Calculated properties

r2SCAN meta-GGA run on rhombohedral Tm2GeTe (10-17) (R-3m) finished: work function φ = 4.27 eV
r2SCAN meta-GGA run on tetragonal CoPdP (102) (P4/nmm), without spin polarization finished: work function φ = 4.87 eV
r2SCAN meta-GGA run on monoclinic Y2Sc3Rh2 (100) (C2/c) finished: work function φ = 2.84 eV
r2SCAN meta-GGA run on Zr3Zn (I4/mmm), (100) surface finished: work function φ = 3.58 eV
r2SCAN meta-GGA run on NiIrSi (Pnma), (210) surface, no spin finished: work function φ = 5.02 eV
r2SCAN+rVV10 run on orthorhombic Ca3Bi2O (110) (Pbam) finished: work function φ = 3.80 eV
r2SCAN meta-GGA run on tetragonal MgCu2Ga3 (110) (P4mm) finished: work function φ = 4.05 eV
r2SCAN+rVV10 run on LaPt2Ge2 (P4/nmm), (103) surface finished: work function φ = 4.05 eV
r2SCAN meta-GGA run on rhombohedral Sc3Rh4Ga (01-18) (R-3m) finished: work function φ = 4.09 eV
r2SCAN meta-GGA run on cubic CoAl2 (111) (Fm-3m), without spin polarization finished: work function φ = 4.30 eV
r2SCAN meta-GGA run on trigonal Ti5Mn7 (10-10) (P-3m1) finished: work function φ = 4.16 eV
r2SCAN+D4 run on rhombohedral BiSe2 (01-15) (R-3m) finished: work function φ = 4.97 eV
r2SCAN meta-GGA run on hexagonal Ca5Ir3O12 (10-10) (P-62m) finished: work function φ = 5.16 eV
r2SCAN meta-GGA run on L12 Pt3Zn (111) (Pm-3m) finished: work function φ = 5.19 eV
r2SCAN meta-GGA run on tetragonal TaMo4Si3 (110) (I4/mcm) finished: work function φ = 4.78 eV
r2SCAN meta-GGA run on hexagonal Zr5Sb3P (11-20) (P6_3/mcm) finished: work function φ = 3.97 eV
r2SCAN+rVV10 run on cubic Ta3Sb (111) (Pm-3n) finished: work function φ = 4.00 eV
r2SCAN+rVV10 run on tetragonal Ba2Cd (001) (I4/mmm) finished: work function φ = 2.64 eV
r2SCAN meta-GGA run on hexagonal Co2Al5 (10-10) (P6_3/mmc), without spin polarization finished: work function φ = 4.37 eV
r2SCAN meta-GGA run on tetragonal ZrTaN2 (110) (P4/mmm) finished: work function φ = 2.51 eV
r2SCAN meta-GGA run on rhombohedral Zr5Tl2C3 (01-18) (R-3m) finished: work function φ = 3.22 eV
r2SCAN meta-GGA run on rhombohedral V6MnGa (01-12) (R-3m) finished: work function φ = 3.75 eV
r2SCAN meta-GGA run on monoclinic PtAu5 (001) (C2/m) finished: work function φ = 5.12 eV
r2SCAN meta-GGA run on ZnAl3 (Pm-3m), (311) surface finished: work function φ = 4.33 eV
r2SCAN meta-GGA run on monoclinic Pd5Te2 (001) (C2/m) finished: work function φ = 4.86 eV
r2SCAN meta-GGA run on orthorhombic TiPtSi (112) (Pnma) finished: work function φ = 4.63 eV
r2SCAN meta-GGA run on barite-type BaMnO4 (110) finished: work function φ = 5.33 eV
r2SCAN meta-GGA run on trigonal RuIr2 (0001) (P-3m1) finished: work function φ = 5.28 eV
r2SCAN meta-GGA run on VNi (P4/mmm), (110) surface, no spin finished: work function φ = 4.38 eV
vdW-DF3-opt2 run on orthorhombic YAlC (130) (Cmcm) finished: work function φ = 3.25 eV
r2SCAN meta-GGA run on tetragonal TaNb4Sb4 (120) (I4/m) finished: work function φ = 4.65 eV
r2SCAN meta-GGA run on monoclinic Ni5O4(AsO4)2 (100) (C2/m) finished: work function φ = 8.32 eV